First-principles data

Task: estimate the r2SCAN with HSE06 band edges result for Mg on Lu's site in fergusonite LuNbO4 (C2/c).
Answer: E(3+/2+) - E_VBM 0.37 eV and E_CBM - E(3+/2+) 4.86 eV

Q: What does hybrid DFT (HSE06) give for the (211) surface of Mg3BN3 (P4/mmm) (ending in half a plane of Mg over Mg and N, from the bulk band edges)?
A: The IP is 3.69 eV.

Task: estimate the DFT (r2SCAN) result for the (11-20) facet of trigonal BaBPO₅ (#154) (terminated by 2 O, with BaP, 2 O and 2 B beneath, from the bulk band edges).
Answer: IP 7.01 eV

Task: estimate the r2SCAN with HSE06 band edges result for Sb on Ge's site in Na8GeAs4 (Fd-3m) (in the growth that favours it most) (remark: further charges may be stable).
Answer: defect formation energy E^f for a mid-gap Fermi level 0.20 eV

Task: estimate the r2SCAN+rVV10 result for a random alloy of ZrTe1.481Se0.519 (P-3m1).
Answer: ΔHf -1.18 eV/atom

Q: What does hybrid DFT (HSE06) give for a vacancy–gallium defect pair (V_O–Ga_Ti) in rutile TiO₂ (#136) (remark: sensitive to the host's soft mode)?
A: The association energy (Ga_Ti (q = 0) + V_O (q = +2) ⇌ (Ga_Ti–V_O) (q = +2), energy released on pairing) is 0.33 eV, the association energy (Ga_Ti (q = -1) + V_O (q = +2) ⇌ (Ga_Ti–V_O) (q = +1), energy released on pairing) is 0.29 eV and the association energy (Ga_Ti (q = -1) + V_O (q = +1) ⇌ (Ga_Ti–V_O) (q = 0), energy released on pairing) is 0.18 eV.

Q: What does r2SCAN+rVV10 give for triclinic ZnV₂O₂F₈ (#2)?
A: The layer thickness z_max − z_min from atomic coordinates is 6.05 Å, the stacking period per layer in the parent crystal is 6.49 Å and the shortest interlayer contact distance d_min is 2.89 Å.

Task: estimate the r2SCAN+rVV10 result for ScIn2Se4 (R-3m).
Answer: exfoliation energy per unit area 18.9 meV/Å^2, layer exfoliation energy (ΔE_exf) 38 meV/atom, Fermi-level DOS of the isolated layer 0.54 per eV per atom, single-layer work function Φ 3.93 eV and layer thickness z_max − z_min from atomic coordinates 10.56 Å

Task: estimate the hybrid DFT (HSE06) result for an oxygen antisite on the nitrogen site in orthorhombic ZnGaON (#29).
Answer: E(+/0) - E_VBM 2.65 eV and E_CBM - E(+/0) 0.03 eV

Task: estimate the r2SCAN with HSE06 band edges result for neodymium at the potassium position in cubic KH (#225).
Answer: ZPL energy for hole capture by the +1 charge state 2.42 eV, relaxation energy E_rel (hole capture, initial charge +1) 0.67 eV, mean phonon energy of the q → q + 1 hole-capture transition with q = +1 103 meV, HR factor S, lower limit (h⁺ capture, charge state +1) 6.4, classical activation barrier to radiationless hole capture at a centre of charge +1 1.16 eV and PL peak position for radiative hole capture by the +1 charge state 1.76 eV

Q: What does hybrid DFT (HSE06) give for the (001) facet of tetragonal Sr₂CaSbN (#123) (terminated by half a plane of Sr₂N, with CaSb beneath, from the bulk band edges)?
A: The electron affinity χ is 1.31 eV.

Q: What does r2SCAN with HSE06 band edges give for an yttrium vacancy in cubic YNiSb (#216) (optimal growth conditions for forming the defect)?
A: The formation energy E_f of the defect with charge 0 for a Fermi level at the top of the valence band is 2.12 eV, the formation energy E_f of the defect with charge -1 for a Fermi level at the top of the valence band is 2.25 eV, the formation energy E_f of the defect with charge -2 for a Fermi level at the top of the valence band is 2.55 eV and the formation energy E_f of the defect with charge -3 for a Fermi level at the top of the valence band is 3.00 eV.

Task: estimate the DFT (r2SCAN) result for the (11-1) facet of monoclinic Ca₄RhAg (#15) (Ca-terminated, with Ca beneath).
Answer: half the trace of the surface stress tensor (tensile positive) 0.2 N/m

Task: estimate the DFT (r2SCAN) result for a dilute Pd impurity in cubic Nb₃Al₂C (#213) (remark: it replaces Al; with a chemical potential of -0.69 eV for the replaced atom).
Answer: dissolution energy from the elemental solute -1.14 eV

Q: What does r2SCAN+U give for tetragonal ZrW₄O₁₂ (#139)?
A: The abs(m_spin) on W (SOC) is 0.38 μB.

Task: estimate the DFT (r2SCAN) result for the (110) facet of cubic UV₂Al₂₀ (#227) (terminated by half a plane of VAl, with 2 Al beneath).
Answer: E_surf 1.38 J m⁻²

Q: What does r2SCAN with HSE06 band edges give for Sb vacancy in RhSbAs (P21/c)?
A: The ZPL energy for hole capture by the -1 charge state is 0.42 eV, the relaxation energy E_rel (hole capture, initial charge -1) is 0.02 eV, the PL peak position for radiative hole capture by the -1 charge state is 0.41 eV and the emission linewidth at room temperature for hole capture by the -1 charge state is 0.07 eV.

Task: estimate the DFT (r2SCAN) result for a titanium–aluminum defect pair (Ti_Mg–Al_Mg) in cubic MgO (#225).
Answer: E(d = 4.21 Å) − E(nearest pair) for q = +3 (lowest found) -0.10 eV

Task: estimate the r2SCAN+rVV10 with HSE06 band edges result for nitrogen at the selenium position in rhombohedral SbAsTeSe₂ (#160) (Wyckoff position 3a (0, 0, 0.39)).
Answer: E(0/-) - E_VBM 0.00 eV and E_CBM - E(0/-) 0.48 eV

Task: estimate the r2SCAN with HSE06 band edges result for lanthanum at the calcium position in orthorhombic Ca₄(CN₂)N₂ (#62) (4c site (0.14, 0.25, 0.76), most favorable growth conditions for this defect).
Answer: formation energy E_f of the defect with charge +1 for a Fermi level at the top of the valence band -1.57 eV

Q: What does DFT (r2SCAN) give for the (01-12) facet of rhombohedral CdCN₂ (#166) (N-terminated, with CdC beneath)?
A: The E_surf is 0.41 J m⁻².

Task: estimate the DFT (r2SCAN) result for a neutral V vacancy in V2C (Pbcn) (V-rich).
Answer: E_f 4.48 eV

Q: What does DFT (r2SCAN) give for the (001) surface of Sc3AgN (I4/mcm) (ending in Sc2N over ScAg)?
A: The work function φ is 3.18 eV.

Q: What does DFT (r2SCAN) give for the (111) surface of La2Zr2O7 (C2/m) (ending in O over O and La, from the bulk band edges)?
A: The IP is 5.92 eV.

Task: estimate the hybrid DFT (HSE06) result for monoclinic H₂TeO₄ (#14).
Answer: computed single-layer band gap 4.21 eV

Task: estimate the DFT (r2SCAN) result for the (111) surface of ZrOS (P213) (ending in 3 S over 3 Zr and, on the other side, ending in 3 O over Zr).
Answer: averaged surface energy E_surf 0.85 J m⁻² and mean tensile surface stress τ (in-plane average) 2.8 N/m

Q: What does r2SCAN+rVV10 with HSE06 band edges give for Ga vacancy in GaAl4Sb5 (Imm2) (remark: further charges may be stable)?
A: The number of unpaired electrons (q = +1) is 0.00, the number of unpaired electrons (q = -1) is 2, the number of unpaired electrons (q = -2) is 1 and the number of unpaired electrons (q = -3) is 0.00.

Task: estimate the DFT (r2SCAN) result for the (0001) facet of rhombohedral NiRhF₆ (#148) (terminated by 3 F, with Rh beneath, from the bulk band edges).
Answer: electron affinity χ 8.84 eV

Q: What does PBE0 give for an oxygen–magnesium defect pair (Oᵢ–Mg_Si) in beta-Si₃N₄ (remark: Mg_Si–O_i(+1) can rearrange into a lower defect; Mg_Si–O_i(0) can rearrange into a lower defect; Mg_Si–O_i can rearrange into a lower defect)?
A: The E(+/0) - E_VBM is 0.69 eV.

Task: estimate the DFT (r2SCAN) result for the (102) facet of tetragonal Cu[B(OH)₄]Cl (#85) (terminated by half a plane of H, with O (out of OH), half a plane of Cu₂O₂H₂Cl₂, H (out of OH), BO, O, half a plane of H and 2 H beneath).
Answer: E_surf 0.30 J m⁻²

Task: estimate the r2SCAN+rVV10 with HSE06 band edges result for an arsenic antisite on the aluminum site in triclinic K₃AlAs₂ (#2) (Wyckoff 2i, x = 0.43, y = 0.28, z = 0.08, growth conditions giving the defect its lowest formation energy) (remark: further charges may be stable).
Answer: defect formation energy E^f for a mid-gap Fermi level 0.47 eV

Q: What does r2SCAN with HSE06 band edges give for Li on Zn's site in Zn5TeSe4 (I-4m2) (site 4e at 0 0 0.4, in the growth that favours it most)?
A: The defect formation energy E^f for a mid-gap Fermi level is 0.04 eV.